Calculated properties

## Ti_i in amorphous WN, relaxed from the largest voids, mean over sites
r2SCAN meta-GGA results
remark: this method missed its lab check; a learned potential made the glass; single hops understate the barrier to diffusion
energy barrier of the most facile single hop: 1.48 eV
E_sol at the saddle point of the easiest hop, referenced to bulk Ti: -0.86 eV

## La_i in amorphous WN, relaxed from the largest voids, mean over sites
PBEsol on r2SCAN geometries results
remark: the same calculation in r2SCAN missed its lab check; a learned potential made the glass; a lower path may be missing; other atoms move most in some hops; some hops end in hardly any well; single hops understate the barrier to diffusion
energy barrier of the most facile single hop: 2.94 eV
E_sol at the saddle point of the easiest hop, referenced to bulk La: 1.13 eV

## an extra La atom in amorphous Ta50Si20N30, relaxed from the largest voids, mean over sites
PBEsol on r2SCAN geometries results
remark: the same calculation in r2SCAN missed its lab check; a learned potential made the glass; some hops end in hardly any well; single hops understate the barrier to diffusion
energy barrier of the most facile single hop: 1.32 eV
E_sol at the saddle point of the easiest hop, referenced to bulk La: 2.20 eV

## Mo_i in amorphous Ta75Si25, relaxed from the largest voids, mean over sites
RPBE on r2SCAN geometries results
remark: the same calculation in r2SCAN missed its lab check; a learned potential made the glass; single hops understate the barrier to diffusion
energy barrier of the most facile single hop: 1.26 eV
E_sol at the saddle point of the easiest hop, referenced to bulk Mo: 2.33 eV

## an extra Re atom in amorphous Ta2N, relaxed from the largest voids, mean over sites
r2SCAN meta-GGA results
remark: this method missed its lab check; a learned potential made the glass; a lower path may be missing; single hops understate the barrier to diffusion
energy barrier of the most facile single hop: 1.97 eV
E_sol at the saddle point of the easiest hop, referenced to bulk Re: 2.56 eV

## Ta_i in amorphous TiN, relaxed from the largest voids, mean over sites
r2SCAN meta-GGA results
remark: this method missed its lab check; a learned potential made the glass; a lower path may be missing; single hops understate the barrier to diffusion
energy barrier of the most facile single hop: 2.08 eV
E_sol at the saddle point of the easiest hop, referenced to bulk Ta: 1.99 eV

## an extra Mg atom in amorphous W2N, relaxed from the largest voids, mean over sites
PBEsol on r2SCAN geometries results
remark: the same calculation in r2SCAN missed its lab check; a learned potential made the glass; the glass settled further at some sites; single hops understate the barrier to diffusion
energy barrier of the most facile single hop: 1.86 eV
E_sol at the saddle point of the easiest hop, referenced to bulk Mg: 1.55 eV

## Ta_i in amorphous TaC, relaxed from the largest voids, mean over sites
PBEsol on r2SCAN geometries results
remark: the same calculation in r2SCAN missed its lab check; a learned potential made the glass; the glass settled further at some sites; some hops don't start from their lowest state; single hops understate the barrier to diffusion
energy barrier of the most facile single hop: 1.79 eV
E_sol at the saddle point of the easiest hop, referenced to bulk Ta: 0.42 eV